Computed values

At the DD-RSH-CAM level, Cd on Te's site in MgCdTe2 (space group P-4m2) (remark: further charges may be stable) shows a transition level above valence band (+2/0) of 1.64 eV, a transition level below conduction band (+2/0) of 1.27 eV, a transition level above valence band (0/-1) of 2.72 eV, a transition level below conduction band (0/-1) of 0.19 eV, a transition level above valence band (-1/-2) of 2.85 eV and a transition level below conduction band (-1/-2) of 0.05 eV. According to r2SCAN, La on Hf's site next to La on Hf's site in HfSiO4 (space group I41/amd) has a transition level above valence band (0/-1) of 0.15 eV and a transition level above valence band (-1/-2) of 0.51 eV. At the r²SCAN with HSE06 band edges level, an Al_Mg center in ordered Mg0.25Zn0.75O (space group Pmn21) (in the growth regime where the defect forms most readily) shows a formation energy with Fermi level in mid gap of -1.10 eV. At the r²SCAN+rVV10 level, the (11-20) facet of trigonal Te (space group P3121) (outermost layer Te, subsurface 2 Te, from the bulk band edges) shows an ionization energy of 4.86 eV. Measurements on Te (P3121) find an ionisation energy of 4.9 eV (sum of gap and electron affinity). According to HSE06, phosphorus interstitial migration in rhombohedral LaAlO3 (charge state +5) (remark: r2SCAN's barrier changed by +0.54 eV from the smaller supercell to the larger, so it may not be converged in the cell's size) has a migration barrier (in all three dimensions) of 1.44 eV. According to r²SCAN+rVV10, CaHI (space group P4/nmm) has a layer electron affinity of 2.49 eV, a layer thickness between outermost nuclei of 5.61 Å, a layer strain when freed of -0.2 %, a layer spacing in the crystal of 8.77 Å and a shortest contact between layers of 4.27 Å. According to r²SCAN+rVV10, the (110) facet of elpasolite Cs2LiLuCl6 (outermost layer a half-occupied layer of Cl, subsurface Cs2LiLuCl2) has a surface energy of 0.32 J/m2. At the r2SCAN level, a random alloy of Ir0.25Pb0.75O2 (space group P42/mnm) shows a mean nearest neighbour distances (Pb–O) of 2.19 Å and a mean nearest neighbour distances (Ir–O) of 2.00 Å. According to r²SCAN+rVV10, the (102) facet of MgMnGa4Se8 (space group P-4) (outermost layer Se, subsurface MgGa2Se3, from the bulk band edges) has an electron affinity of 4.07 eV. At the r²SCAN on a learned potential's paths level, vacancy-mediated lanthanum self-diffusion in La3NbO7 (space group Cmcm) (ion charge: 3, path: the easiest) shows a migration barrier of 1.74 eV. At the HSE06 level, a Cl_O center in Ca2TiO4 (space group Pnma) (8d site (0.16, 0.54, 0.28)) shows a transition level above valence band (+1/0) of 4.22 eV, a transition level below conduction band (+1/0) of 1.61 eV, a transition level above valence band (0/-1) of 5.64 eV and a transition level below conduction band (0/-1) of 0.19 eV. At the r²SCAN+U level, the (001) surface of orthorhombic YFeO3 (space group Pnma) (ending in 2 O over O) shows an outer atoms move out from slab middle (O) of -0.20 Å. According to DD-RSH-CAM, a Zr_Li center in rhombohedral LiNbO3 (space group R3c) has a zero phonon line (hole capture at charge +2) of 4.69 eV, a relaxation energy (hole capture at charge +2) of 0.73 eV, a mean phonon energy (hole capture at charge +2) of 97 meV, a lower bound on the Huang Rhys factor (hole capture at charge +2) of 7.5, a classical barrier to nonradiative capture (hole capture at charge +2) of 5.35 eV and an emission peak if radiative (hole capture at charge +2) of 3.96 eV. According to HSE06, the (10-11) facet of Ba2NCl (space group R-3m) (outermost layer a half-occupied layer of Cl, subsurface Ba, from the bulk band edges) has an ionization energy of 2.93 eV. According to r2SCAN, the (100) facet of half-Heusler HfPdSn (outermost layer a half-occupied layer of Pd, subsurface HfSn) has an outer atoms move out from slab middle (Pd) of -0.26 Å. According to r2SCAN, the (011) facet of CuBSeS (space group I212121) (outermost layer Cu, subsurface Se, from the bulk band edges) has an ionization energy of 4.84 eV. At the r²SCAN with HSE06 band edges level, a Cu_i center in PdSO4 (space group C2/c) (in the growth regime where the defect forms most readily) (remark: further charges may be stable) shows a formation energy with Fermi level at valence band top (charge +1) of 0.22 eV and a formation energy with Fermi level at valence band top (charge 0) of 2.10 eV. At the r²SCAN with HSE06 band edges level, a V_In center in La3InO6 (space group Cmc21) (in the growth regime where the defect forms most readily) (remark: further charges may be stable) shows a formation energy with Fermi level in mid gap of 1.79 eV. At the r²SCAN+U level, NiIrO4 (space group Cmmm) shows an energy of formation of -1.00 eV/atom. According to r2SCAN, a neutral V_Si center in Y2NiPt3Si4 (space group P-4m2) (silicon-rich environment, lattice site 1d at (x, y, z) = (0, 0, 0.5)) has a unrelaxed formation energy of 1.35 eV and a change of net moment of 0.0 μB. According to HSE06, the (110) facet of CdIn2GeAs4 (space group I-42m) (outermost layer As, subsurface 2 In, from the bulk band edges) has an electron affinity of 4.66 eV. According to r²SCAN with HSE06 band edges, a F_O center in AlV3O9 (space group C2/c) (on the 8f position with (x, y, z) = (0.17, 0.04, 0.85)) (remark: further charges may be stable) has a zero phonon line (hole capture at charge 0) of 2.78 eV, a relaxation energy (hole capture at charge 0) of 0.68 eV, a mean phonon energy (hole capture at charge 0) of 104 meV, a lower bound on the Huang Rhys factor (hole capture at charge 0) of 6.6, a classical barrier to nonradiative capture (hole capture at charge 0) of 1.60 eV and an emission peak if radiative (hole capture at charge 0) of 2.09 eV. According to r2SCAN, the (110) facet of NaEuAsS4 (space group Ama2) (outermost layer S, subsurface S and S) has a surface energy of 0.33 J/m2. At the HSE06 level, a N_O center in CsOH (space group Pnma) shows a transition level above valence band (+1/0) of 1.35 eV, a transition level below conduction band (+1/0) of 4.07 eV, a transition level above valence band (0/-1) of 3.45 eV and a transition level below conduction band (0/-1) of 1.97 eV. At the DD-RSH-CAM level, a V_N center in LaMg2NbN4 (space group Pmn21) (site multiplicity 4, Wyckoff letter b, coordinates 0.22, 0.66, 0.61) (remark: further charges may be stable) shows a transition level above valence band (+3/+2) of 0.20 eV, a transition level below conduction band (+3/+2) of 3.76 eV, a transition level above valence band (+2/+1) of 1.22 eV, a transition level below conduction band (+2/+1) of 2.74 eV, a transition level above valence band (+1/0) of 3.22 eV and a transition level below conduction band (+1/0) of 0.74 eV. At the r²SCAN+U level, the (110) facet of Ti2VO6 (space group P42/mnm) (outermost layer 3 O, subsurface Ti4V2O6, from the bulk band edges) shows an ionization energy of 6.60 eV. According to r2SCAN, the (101) facet of BaZrN2 (space group P4/nmm) (outermost layer Ba, subsurface N, from the bulk band edges) has an ionization energy of 2.66 eV. According to r2SCAN, the (114) facet of Ca3Cu4Si4 (space group Immm) (outermost layer Si, subsurface Si and CaCu) has a surface energy of 1.07 J/m2. At the r²SCAN with HSE06 band edges level, a Sb_Te center in Ca3Zn3Te2O12 garnet (remark: further charges may be stable) shows an emission width at 300 K (electron capture at charge 0) of 0.62 eV. According to HSE06, a V_Sr center in brownmillerite Sr2ScGaO5 has a transition level above valence band (0/-2) of 0.68 eV and a transition level below conduction band (0/-2) of 3.83 eV. According to r²SCAN with HSE06 band edges, a V_O center in ZnSc2O4 spinel (remark: further charges may be stable) has a transition level above valence band (+2/+1) of 3.09 eV, a transition level below conduction band (+2/+1) of 1.79 eV, a transition level above valence band (+1/0) of 3.24 eV and a transition level below conduction band (+1/0) of 1.64 eV. According to r²SCAN+rVV10 with HSE06 band edges, Se on In's site in BiInSe3 (space group R3m) has a zero phonon line (hole capture at charge 0) of 0.72 eV, a relaxation energy (hole capture at charge 0) of 0.48 eV, a mean phonon energy (hole capture at charge 0) of 12 meV, a lower bound on the Huang Rhys factor (hole capture at charge 0) of 39.5 and a classical barrier to nonradiative capture (hole capture at charge 0) of 0.03 eV.